- Sr4Pd3Au in Pmm2: DFT (r2SCAN) stiffness coefficient c11 63.0 GPa, stiffness coefficient c12 34.3 GPa, stiffness coefficient c13 26.8 GPa, stiffness coefficient c22 66.5 GPa, stiffness coefficient c23 36.2 GPa, stiffness coefficient c33 65.6 GPa
- SrSnSiO5 in C2/c: DFT (r2SCAN) EFG tensor eigenvalue Vzz for Sr 12.3 ×10²¹ V/m², strontium electric field gradient (EFG) asymmetry parameter 0.74, abs(CQ) for Sr 90.7 MHz, maximum strontium nuclear quadrupole resonance (NQR) frequency 14.4 MHz, EFG tensor eigenvalue Vzz for Sn -20.7 ×10²¹ V/m², tin electric field gradient (EFG) asymmetry parameter 0.28
- Zr6NiSn2H10 in P-62c: DFT (r2SCAN) G 56.1 GPa, elastic modulus (E) 147 GPa, Poisson's ratio 0.31, density ρ 6.75 g/cc, bulk modulus (K) 128 GPa, universal anisotropy index (5G_V/GR + KV/KR − 6) 0.02
- CsLaCdO3 in P21/m: DFT (r2SCAN) average electron effective mass 0.67 mₑ